Computed values

V5CdC2 [Immm] / hybrid DFT (HSE06) / cell volume per atom 12 Å³/atom
BaCa$_{2}$Al$_{2}$Ga$_{2}$ [#166] / DFT (r2SCAN) / cell volume per atom 27 Å³/atom